Calculated properties

A vacancy of Ti in rutile TiO2 (P42/mnm) (charge -3, spin 1/2, about C1 symmetry, nucleus: Ti with 6 O at 1.86 to 2.11 Å, 3.2 Å from the atom with the most spin) was studied in HSE06 (remark: this charge is never the stable one), where its isotropic hyperfine parameter a for ⁴⁷Ti equals 0.68 MHz, its anisotropic HFCC b(⁴⁷Ti) in A∥ = A_iso + 2b equals -0.14 MHz, its ⁴⁷Ti quadrupolar coupling constant equals -14.9 MHz, its quadrupolar asymmetry parameter ηQ equals 0.26, its integrated spin magnetization in the atom's Voronoi volume equals -0.002 electrons and its d-projected spin magnetization within the atom's PAW sphere equals -0.001 electrons.